Calculated properties

B4FeNi7 (Cmm2, #35) ([001]–[010] shear strain: +1.5%) was studied in PBEsol+SOC, where its magnetic moment equals 0.15 μB/atom. Within DFT-HSE06, NiOF3 (C2/m) (remark: doubtful: the run may have ended in a false, metastable or unconverged electronic or spin state) is found to have a magnetic moment of 0.40 μB/atom. Within HISS, Ti2Cu3 (I4/mmm) (-0.5% biaxial strain in the (001) plane) (remark: doubtful: the cells may be in different spin or electronic states, so their differences needn't come from the stated change) is found to have a magnetic moment of 0.35 μB/atom. Nb3CrN3 (Immm) was studied in DFT-HSE06, where its magnetic moment equals 0.24 μB/atom.